Br3 Cs1 Nb1 [P6₃/mmc, No. 194] by r²SCAN => density 4.73 g/cm³, energy above competing phases 59 meV/atom, cohesive energy 3.62 eV/atom
LaSe2 [P21/c] by r²SCAN => density 6.23 g/cm³, energy above competing phases -7 meV/atom, cohesive energy 5.02 eV/atom
CoO [P42/mnm] by r²SCAN+U+rVV10 => density 5.02 g/cm³, energy above competing phases 70 meV/atom [lab value: CoO (CoO(I), NaCl structure, Fm-3m): density = 6.4 g/cm³]
Au1 Cl1 Te2 [Cmcm, No. 63] by r²SCAN+D4 => density 7.52 g/cm³, energy above competing phases -42 meV/atom, states at Fermi level 0.06 per eV per atom
H2 Sc1 [Pnma, No. 62] by PBE => density 2.96 g/cm³, energy above competing phases 184 meV/atom, cohesive energy 3.38 eV/atom, states at Fermi level 0.55 per eV per atom [lab value: H2 Sc1 (CaF2 type, Fm-3m): density = 2.851 g/cm³ (298 K)]
Ge3 La1 Rh1 [I4mm, No. 107] by r²SCAN => density 7.69 g/cm³, energy above competing phases -55 meV/atom, cohesive energy 5.00 eV/atom, states at Fermi level 0.31 per eV per atom
Hf2W2SiH5 [P4/nmm] by r²SCAN => density 12.82 g/cm³, energy above competing phases 48 meV/atom, cohesive energy 4.82 eV/atom, states at Fermi level 0.15 per eV per atom
LiFe3O6 [R3] by r²SCAN+U => density 4.63 g/cm³
Cl6 Cu3 Mo1 [R-3, No. 148] by r²SCAN+rVV10 => density 3.42 g/cm³, energy above competing phases 106 meV/atom, cohesive energy 3.41 eV/atom
Ra3In2O5Cl2 [I4/mmm] by r²SCAN+rVV10 => density 7.48 g/cm³, energy above competing phases -12 meV/atom, cohesive energy 4.78 eV/atom
C2 Ti1 U1 [Pnma, No. 62] by r²SCAN+rVV10 => density 10.15 g/cm³, cohesive energy 7.16 eV/atom, states at Fermi level 0.64 per eV per atom
Hf1 Ir6 Mn6 [Cmmm, No. 65] by r²SCAN => density 14.65 g/cm³, energy above competing phases 59 meV/atom, cohesive energy 5.78 eV/atom, states at Fermi level 0.43 per eV per atom
RbSb2O3Br [Fmm2] by r²SCAN+rVV10 => density 4.52 g/cm³, cohesive energy 3.92 eV/atom
LiSrCl3 [P63/m] by r²SCAN+rVV10 => density 3.11 g/cm³, energy above competing phases 74 meV/atom, cohesive energy 4.04 eV/atom
Co1 Hg1 Pd2 [I4/mmm, No. 139] by PBEsol => density 13.21 g/cm³, states at Fermi level 1.11 per eV per atom
CrRu3Si3Te [R3], no spin by r²SCAN => density 8.31 g/cm³, cohesive energy 5.01 eV/atom, states at Fermi level 0.10 per eV per atom
CoPS [Pmn21] by r²SCAN+rVV10 => density 5.06 g/cm³, energy above competing phases -100 meV/atom, cohesive energy 4.51 eV/atom [lab value: CoPS (pyrite-type derivative): density = 5.08 g/cm³ (298 K, tetragonal, X-ray density)]
10H-SiC [P3m1, No. 156] by PBE => density 3.17 g/cm³, energy above competing phases -204 meV/atom, cohesive energy 6.41 eV/atom [lab value: SiC (4H, P63mc): density = 3.2 g/cm³; SiC (phase not stated): cohesive energy = 283 kcal/mol (heat of vaporization)]
Cu1 K1 Mn1 Te2 [I-4m2, No. 119] by r²SCAN => density 4.95 g/cm³, energy above competing phases -8 meV/atom, cohesive energy 3.23 eV/atom
Cl6 Cr1 Ti1 Tl2 [C2, No. 5] by r²SCAN => density 4.63 g/cm³, energy above competing phases 3 meV/atom, cohesive energy 3.47 eV/atom
Nb1 Ti1 [Cmmm, No. 65] by PBE => density 6.64 g/cm³, cohesive energy 6.10 eV/atom, states at Fermi level 1.75 per eV per atom
F5 Fe3 O2 [C2, No. 5] by r²SCAN+U => density 4.31 g/cm³
Al1 Co2 Fe2 [R-3m, No. 166] by r²SCAN => density 7.34 g/cm³, energy above competing phases 40 meV/atom, cohesive energy 4.76 eV/atom, states at Fermi level 0.41 per eV per atom
UB3C3 [Pm-3n] by r²SCAN => density 8.81 g/cm³, energy above competing phases 389 meV/atom, cohesive energy 6.65 eV/atom, states at Fermi level 0.04 per eV per atom